The (100) surface of ZrFe2Zn20 (Fd-3m) (ending in Zn (out of Fe2Zn2) over 4 Zn and, on the other side, ending in Zn over Fe2Zn (out of Fe2Zn2) and Zn) was studied in DFT-r2SCAN, where its averaged surface energy E_surf equals 1.40 J m-2 and its azimuthally averaged mean surface stress (tensile > 0) equals 0.9 N/m.

A (110)-oriented surface of intermetallic PaPt5 (F-43m) (terminated by half a plane of Pt over PaPt3) was studied in DFT-r2SCAN, where its surface energy equals 1.85 J m-2.

A carbon atom occupying an antimony lattice site in BaCaMgSbP (Cmc21) was studied in r2SCAN+rVV10 with HSE06 band edges (remark: further charges may be stable), where its (2+/0) level relative to the valence band maximum equals 0.12 eV, its (2+/0) level's depth below the conduction band minimum equals 1.18 eV, its (0/−) level relative to the valence band maximum equals 0.78 eV and its (0/−) level's depth below the conduction band minimum equals 0.52 eV.

BaGa2Br6 (barium gallium bromide) (R3) was studied in r2SCAN+rVV10, where its calculated Eg^dir equals 3.60 eV.

Cd vacancy in CdAlSbTe (R3m) was studied in r2SCAN+rVV10 with HSE06 band edges (remark: further charges may be stable), where its PL band width W(300 K) for electron capture by the -1 state equals 0.36 eV.

Within r2SCAN+rVV10, a chemically disordered alloy of BiAsTe3 (R-3m) is found to have a mixing enthalpy ΔH_mix of 16.6 meV per atom, a symmetric Margules parameter W of 0.166 eV per shared site, a theoretical density of 6.85 g cm⁻³ and a relative volume of mixing ΔV_mix/V_Vegard of 2.3 %.

Within DFT-r2SCAN, a (100)-oriented surface of Fe3B2 (iron boride) (P4/mbm) (terminated by Fe over B) is found to have a vacuum work function of 4.69 eV.

A chemically disordered alloy of CuInxAl1−xTe2 (x = 0.75) (I-42d) was studied in r2SCAN+rVV10, where its atomic volume equals 29.1 Å3/atom.

Within DFT-HSE06, a vacancy on the indium sublattice neighboring a selenium atom occupying a phosphorus lattice site in InP (indium phosphide) (remark: Se_P–v_In(+1) can rearrange into a lower defect; Se_P–v_In can rearrange into a lower defect; v_In(0) can rearrange into a lower defect; the host may rearrange around v_In(0); v_In can rearrange into a lower defect) is found to have a pair binding energy for Fermi energy at the valence band edge (isolated defects minus complex) of 0.45 eV.

Within DFT-r2SCAN, a (210)-oriented surface of Ta3Ru5B2 (tantalum ruthenium boride) (P4/mbm) (terminated by Ru2B2 over Ru) is found to have a vacuum work function of 4.63 eV.

Co2SeS3 (P-3m1) was studied in r2SCAN+rVV10, where its net magnetisation M of the isolated layer equals 0.38 μB per formula unit, its monolayer thickness between outermost atomic centers equals 2.93 Å, its interlayer d-spacing of the bulk equals 4.90 Å and its shortest interlayer contact equals 3.07 Å.

A (001)-oriented surface of ordered Mg0.5Cd0.5SiP2 (I-4) (terminated by half a plane of P over MgSi, from the bulk band edges) was studied in DFT-r2SCAN, where its ionization energy equals 5.96 eV.

A (10-1)-oriented surface of Ba2YAlO5 (barium yttrium aluminum oxide) (P21/c) (terminated by half a plane of Ba over Ba, O, O, YO2, Al2O2, YO2, O, O, Ba and 2 Ba, from the bulk band edges) was studied in DFT-r2SCAN, where its electron affinity χ equals -1.13 eV.

Within r2SCAN+rVV10 with HSE06 band edges, a vacancy on the silver sublattice in AgGaSiSe4 (I-4) is found to have a (0/−) level relative to the valence band maximum of 0.14 eV and a (0/−) level's depth below the conduction band minimum of 2.50 eV.

Within DFT-HSE06, a nitrogen atom occupying an oxygen lattice site neighboring a lutetium atom occupying a hafnium lattice site in baddeleyite-type hafnium oxide (remark: shallow levels aren't counted) is found to have a lower limit of the stable charge-state range of -2 e.

A silicon atom occupying a nitrogen lattice site in 4H-aluminum nitride (crystallographic site 2a located at 0, 0, 0.31) was studied in r2SCAN with HSE06 band edges (remark: further charges may be stable), where its ZPL for capture of a valence-band hole (initial charge state -1) equals 3.17 eV, its lattice relaxation energy for hole capture by the -1 charge state equals 0.67 eV, its mean phonon energy ħω for hole capture at q = -1 equals 77 meV, its Huang–Rhys factor (lower bound) for hole capture in the -1 charge state equals 8.7, its classical activation barrier to radiationless hole capture at a centre of charge -1 equals 2.35 eV and its luminescence band maximum for radiative capture of a hole by the defect with charge -1 equals 2.50 eV.